K₃La₂CeS₆ [C2/m, no. 12] by r2SCAN+rVV10 shifted to the HSE06 gap -> direct absorption edge (α = 1 μm⁻¹) 3.14 eV, calculated absorption edge offset above Eg 0.11 eV, direct absorption edge (α = 10 μm⁻¹) 5.40 eV, absorption coefficient at 589 nm from direct transitions 0.00 per μm, theoretical maximum power conversion efficiency of a 0.5 μm thick solar cell from direct absorption 2.1 %